Calculated properties

compound & space group & system & functional & result \\
\hline
BaCaZnIn intermetallic & F4̄3m & (110) facet, 5.5 Å film & HSE & theoretical band gap 0.00 eV \\
titanium aluminum antimonide Ti₁₀Al₃Sb₃ & P6̄2m & neutral Ar in an interstitial position (Arᵢ), 32-atom cell & r²SCAN & density of states within about 0.4 eV of the Fermi level 0.705 states/eV per atom \\
Cu3Au-type Ni₃Sn & - & - & PBEsol+DMFT & largest lasting moment of a d shell in the paramagnet 0.092 μB; largest instantaneous moment of a d shell 0.986 μB \\
W₂Mo₃S₉Se & - & nanosheet & HSE & theoretical widest gap near the Fermi level 2.212 eV; theoretical gap between filled and empty levels 2.212 eV \\